First-principles data

* amorphous InGaZnO4 (cooled at 3 K/ps), Ga atom (bonded to 4 O at 1.79 to 1.92 Å), defect-free, quenched sample 5: r²SCAN (remark: such values missed their lab check; a learned potential made the glass; the sign means little, as η is near 1) C_Q (e²qQ/h) of ⁷¹Ga -25.4 MHz, quadrupole asymmetry parameter η 0.92